| crystal | symmetry | case | method | remark | result |
|---|---|---|---|---|---|
| clean monoclinic HfO2(001) slab | - | F atom (bonded to Mo; F-Mo 1.84 Å) of intact adsorbed MoF6, surface concentration Γ = 0.95 nm⁻² | r²SCAN on r²SCAN+rVV10 geometries | the surface is metastable, as it has a lower form; partly dissociated, with a bond stretched by over 18%; at best metastable, as a reacted form is lower; a bond of the surface opens; less sure, as electrons probably drifted into a level that the hole pulls down | Bader charge of F (with the core hole, counting its charge) 0.06 e; adsorbate's gain of Bader electrons with the core hole (which overstates the charge transfer) 0.39 |
| amorphous oxide of In and Ga in the atomic ratio 1:5 | - | Ga atom (bonded to 4 O at 1.79 to 1.91 Å), defect-free, melt-quenched sample 8 | r²SCAN with semicore states | such values missed their lab check; a learned potential made the glass | quadrupole coupling C_Q of ⁷¹Ga -22.6 MHz |
| Al3Ni2 | P-3m1 | freestanding [0001]-oriented nanowire, 0.59 nm in diameter,, 10 atoms per unit cell, composition Al6Ni4 | PBEsol on rescaled r²SCAN geometries | not checked against measurements | excess energy over the bulk crystal (0 K) 1.236 eV/atom; excess energy per nominal surface area (0 K) 2.18 J/m² |
| short-circuited TiN(111)/Pca2_1-Hf0.5Zr0.5O2(001)/TiN(111) heterostructure with each electrode terminated by its Ti plane | - | 8 cation planes thick, ordered alloy, rock-salt TiN strained to fit the film, abrupt single-domain model, polarization counted from cubic fluorite, with Zr in place of all the outermost cations at its top interface, polarized toward the top interface | spin-polarized r²SCAN+rVV10 on geometries relaxed without spin | the same calculation in HSE06 missed its lab check; electrons in the film probably pin an interface's barrier | electron barrier (interface that the polarization points away from) 0.78 eV; electron barrier (interface that the polarization points toward) 0.35 eV; hole barrier (interface that the polarization points away from) 3.81 eV; hole barrier (interface that the polarization points toward) 4.25 eV |
| amorphous Ga2O3 | - | Ga atom (neighbours O at 1.83, 1.83, 1.86 and 1.90 Å; nearest metal Ga at 3.07 Å), defect-free, melt-quenched sample 5 | LAK ΔSCF on r²SCAN geometries | not checked against measurements; a learned potential made the glass | core-level Ga 2p binding-energy shift (relative to its element's mean in the defect-free film) 0.12 eV |
| amorphous multicomponent oxide with In, Ga and Zn cations in a mole ratio of 2:1:1 | - | O atom (neighbours Ga at 1.83 Å (which has 4 O), In at 2.10 Å (6 O), In at 2.21 Å (6 O)), pristine structure from quench run 5, 1 eV line broadening, absolute energy scale set by the measured peak of ZnO | r²SCAN with half a core hole | not checked against measurements; a learned potential made the glass | peak cross-section of the O K-edge absorption (1st of 2 peaks) 1.39 Mb; peak cross-section of the O K-edge absorption (2nd of 2 peaks) 0.83 Mb |
| clean Rh(111) | - | ordered monolayer of the amine C4H11N (R-NH2 → RNH2*, R = butyl), coverage 4.02 molecules nm⁻², 1 per surface cell | rev-vdW-DF2 | - | number of gauche bonds in the tails 0 per cell; mean number of bonds to the surface 1 per molecule; bond length from the molecule's N to the surface's Rh 2.15 Å |
| reaction Ru(MeCp)2* → Ru(MeCp)* + (MeCp)* on Ru(0001) precovered with 7.5 O per nm² | - | 1.59 nm² of surface per periodic cell | optB88-vdW//rev-vdW-DF2 | the same calculation in rev-vdW-DF2 missed its lab check on clean surfaces' barriers; DFT didn't follow the whole path | activation barrier from the adsorbed reactant 1.75 eV; energy of the transition state relative to the gas-phase reactant 0.33 eV |